First-principles data

| Formula | Symmetry | Case | Functional | Density of states within about 0.2 eV of the Fermi level [states/eV per atom] |
|---|---|---|---|---|
| CSi7 (010) | Cm | t_film = 7.3 Å | PW91 | 0.206 |